Calculated properties

## LiPt3B (space group P-62m)
r²SCAN results
interband part of Im ε(ω) at a photon energy of 3 eV: 11
interband part of Im ε(ω) at a photon energy of 5 eV: 5.7

## Ag5AuZn6 (space group Cmmm)
r²SCAN results
interband part of Im ε(ω) at a photon energy of 3 eV: 10
interband part of Im ε(ω) at a photon energy of 5 eV: 3.1

## Co2Ni (space group I4_1/amd)
r²SCAN results
principal EFG component V_zz at the Ni site: -0.27 ×10²¹ V/m²
asymmetry parameter of the electric field gradient at Ni: 0.83
Ni quadrupolar coupling constant C_Q (absolute value): 1.06 MHz
frequency of the uppermost Ni NQR line: 0.588 MHz

## SrYMg6 (space group Amm2)
r²SCAN results
L* (CIELAB colour): 86
CIELAB red-green coordinate a*: 3
b* (CIELAB color): 7
CIELAB chroma: 7

## BaVWO6 (space group C2)
r2SCAN+U results
shortest V–O bond length: 1.86 Å
shortest W–O bond length: 1.88 Å
shortest Ba–O bond length: 2.69 Å

## La8CoRh2Au (space group P2/m)
r²SCAN results
electron occupation of the 5d subshell per lanthanum atom: 2.2
E_F-referenced center of mass of the occupied La 5d partial DOS: -1.62 eV
electron occupation of the 4f subshell per lanthanum atom: 0.2
E_F-referenced center of mass of the occupied La 4f partial DOS: -1.80 eV
electron occupation of the 3d subshell per cobalt atom: 7.9
E_F-referenced center of mass of the occupied Co 3d partial DOS: -1.79 eV

## C30H34Co2N4O8 (space group P-1)
r2SCAN+rVV10 results
formation enthalpy: -0.29 eV per atom

## Ba2Zn3InGe4 (space group P-4m2)
r²SCAN results
formation enthalpy: -0.43 eV per atom

## Cu2Ge(PO4)2(OH)2·4H2O (space group P2_1/c)
r2SCAN+U results
net magnetic moment μ: 0.00 μB/atom

## Sr3CaMnO6 (space group R-3c)
r2SCAN+U results
compression modulus: 114 GPa

## Ca4Pd3Ge (space group Pmm2)
r²SCAN results
mean Ca Bader volume: 15.1 Å³
mean Pd Bader volume: 33.3 Å³
mean Ge Bader volume: 32.2 Å³

## Ba6Sn2NF (space group Fm-3m)
r2SCAN+rVV10 results
ε_1 at 633 nm: 7.5
imaginary part of the dielectric function at 633 nm: 12